rVV10 gives Sn2TiS2Se4 (Cm) a mean density of states in a window of roughly ±0.4 eV centred on EF of 0.337 states/eV per atom.